Simulation summary

At the r²SCAN+U level, triclinic Sr2La6Mg4Ge4O23 in P1 shows an enthalpy of formation of -3.1 eV atom⁻¹.